Within DFT (r2SCAN), MgZr2Ir2 in Immm is found to have an average Bader charge of Mg of 1.54 e, an average Bader charge of Zr of 1.58 e and an average Bader charge of Ir of -2.35 e.

Within r2SCAN+rVV10, monoclinic TaSrKSe4 in P2_1/m, No. 11 is found to have an average Bader charge of K of 0.84 e, an average Bader charge of Sr of 1.54 e, an average Bader charge of Ta of 1.80 e and an average Bader charge of Se of -1.04 e.

Within DFT (r2SCAN), NaAc2OsO6 in P21/c is found to have an average Bader charge of Na of 0.86 e, an average Bader charge of Ac of 2.29 e, an average Bader charge of Os of 2.27 e and an average Bader charge of O of -1.29 e.

Within r2SCAN+rVV10, orthorhombic La4SbAs2S in Imma, No. 74 is found to have an average Bader charge of La of 1.64 e, an average Bader charge of Sb of -1.61 e, an average Bader charge of As of -1.74 e and an average Bader charge of S of -1.46 e.

Within DFT (r2SCAN), tetragonal PtNi2Zr in I-4m2, No. 119 is found to have an average Bader charge of Zr of 1.71 e, an average Bader charge of Ni of -0.25 e and an average Bader charge of Pt of -1.20 e.

queitite (Pb4Zn2Si3O15S) was studied in DFT (r2SCAN), where its average Bader charge of Pb equals 1.50 e, its average Bader charge of Zn equals 1.36 e, its average Bader charge of Si equals 3.31 e, its average Bader charge of S equals 4.04 e and its average Bader charge of O equals -1.51 e.

NaSeO2Br in P21/m was studied in DFT (r2SCAN), where its average Bader charge of Na equals 0.89 e, its average Bader charge of Se equals 2.00 e, its average Bader charge of Br equals -0.73 e and its average Bader charge of O equals -1.08 e.

HfGe2O6 in C2/c was studied in DFT (r2SCAN), where its average Bader charge of Hf equals 2.76 e, its average Bader charge of Ge equals 2.55 e and its average Bader charge of O equals -1.31 e.

Within DFT (r2SCAN), rhombohedral U3ScCs2O12 in R-3m, No. 166 is found to have an average Bader charge of Cs of 0.92 e, an average Bader charge of Sc of 2.16 e, an average Bader charge of U of 3.03 e and an average Bader charge of O of -1.09 e.

Within DFT (r2SCAN), tetragonal Ir4MgSc5 in P4/mmm, No. 123 is found to have an average Bader charge of Sc of 1.55 e and an average Bader charge of Ir of -1.88 e.

Within DFT (r2SCAN), Ni21Ga2B6 in Fm-3m is found to have an average Bader charge of Ni of 0.03 e, an average Bader charge of Ga of 0.55 e and an average Bader charge of B of -0.29 e.

ScNi2Ag in P4/mmm was studied in DFT (r2SCAN), where its average Bader charge of Sc equals 1.55 e, its average Bader charge of Ni equals -0.50 e and its average Bader charge of Ag equals -0.56 e.

Within DFT (r2SCAN), monoclinic AlNiY4 in P2_1/m, No. 11 is found to have an average Bader charge of Y of 1.19 e, an average Bader charge of Ni of -2.48 e and an average Bader charge of Al of -2.28 e.

monoclinic Sc4SbAs2Se in P2/m, No. 10 was studied in DFT (r2SCAN), where its average Bader charge of Sc equals 1.64 e, its average Bader charge of Sb equals -1.57 e, its average Bader charge of As equals -1.78 e and its average Bader charge of Se equals -1.43 e.

Within DFT (r2SCAN), orthorhombic PdRh3La4 in Pmm2, No. 25 is found to have an average Bader charge of La of 1.31 e, an average Bader charge of Rh of -1.34 e and an average Bader charge of Pd of -1.23 e.

Within r2SCAN+rVV10, monoclinic InTlCs2Cl4 in P2/m, No. 10 is found to have an average Bader charge of Cs of 0.85 e, an average Bader charge of Tl of 0.73 e, an average Bader charge of In of 0.78 e and an average Bader charge of Cl of -0.80 e.

Within DFT (r2SCAN), tetragonal MgAgSe2 in P4/mmm, No. 123 is found to have an average Bader charge of Ag of 0.43 e, an average Bader charge of Mg of 1.68 e and an average Bader charge of Se of -1.06 e.

tetragonal Au5Y4Sr in P4/mmm, No. 123 was studied in DFT (r2SCAN), where its average Bader charge of Sr equals 1.33 e, its average Bader charge of Y equals 1.74 e and its average Bader charge of Au equals -1.66 e.

Within DFT (r2SCAN), Y3PbC in Pm-3m is found to have an average Bader charge of Y of 1.56 e, an average Bader charge of Pb of -2.26 e and an average Bader charge of C of -2.42 e.

Within DFT (r2SCAN), rhombohedral Ag8MgCa3 in R3m, No. 160 is found to have an average Bader charge of Ca of 1.36 e, an average Bader charge of Mg of 1.24 e and an average Bader charge of Ag of -0.67 e.

antiperovskite Mn3PdN in Pm-3m was studied in DFT (r2SCAN), where its average Bader charge of Mn equals 0.92 e, its average Bader charge of Pd equals -1.11 e and its average Bader charge of N equals -1.65 e.

orthorhombic Ag2NO3Cl in Pnma, No. 62 was studied in DFT (r2SCAN), where its average Bader charge of Ag equals 0.71 e, its average Bader charge of N equals 0.88 e, its average Bader charge of Cl equals -0.58 e and its average Bader charge of O equals -0.57 e.

Within DFT (r2SCAN), orthorhombic Sc4SbP2 in Cmcm, No. 63 is found to have an average Bader charge of Sc of 1.47 e, an average Bader charge of Sb of -1.84 e and an average Bader charge of P of -2.02 e.

triclinic C10H28Cl4N4O4 in P-1, No. 2 was studied in r2SCAN+rVV10, where its average Bader charge of C equals 0.28 e, its average Bader charge of H equals 0.20 e, its average Bader charge of O equals -0.71 e, its average Bader charge of N equals -0.65 e and its average Bader charge of Cl equals -0.75 e.

Within r2SCAN+rVV10, tetragonal Cs10Po4S in I4/m, No. 87 is found to have an average Bader charge of Cs of 0.73 e, an average Bader charge of Po of -1.43 e and an average Bader charge of S of -1.52 e.

Within DFT (r2SCAN), AcAu3Sc4O12 in Im-3 is found to have an average Bader charge of Au of 1.17 e, an average Bader charge of Sc of 2.12 e, an average Bader charge of Ac of 2.26 e and an average Bader charge of O of -1.19 e.

trigonal Au3Pd2Ca4 in P-3m1, No. 164 was studied in DFT (r2SCAN), where its average Bader charge of Ca equals 1.36 e, its average Bader charge of Pd equals -1.19 e and its average Bader charge of Au equals -1.02 e.

cubic BeO in Pm-3n, No. 223 was studied in DFT (r2SCAN), where its average Bader charge of Be equals 1.76 e and its average Bader charge of O equals -1.76 e.

tetragonal Al2AsP in P-4m2, No. 115 was studied in DFT (r2SCAN), where its average Bader charge of Al equals 2.14 e, its average Bader charge of As equals -2.09 e and its average Bader charge of P equals -2.18 e.

cubic CoFeVGe in F-43m, No. 216 was studied in DFT (r2SCAN), where its average Bader charge of V equals 1.02 e, its average Bader charge of Fe equals -0.33 e, its average Bader charge of Co equals -0.35 e and its average Bader charge of Ge equals -0.34 e.

alpha-SnO in P4/nmm was studied in r2SCAN+rVV10, where its average Bader charge of Sn equals 1.33 e and its average Bader charge of O equals -1.33 e.

Within r2SCAN+rVV10, rhombohedral TiIn3Y3Te8 in R-3m, No. 166 is found to have an average Bader charge of Y of 1.81 e, an average Bader charge of In of 0.61 e, an average Bader charge of Ti of 1.53 e and an average Bader charge of Te of -1.10 e.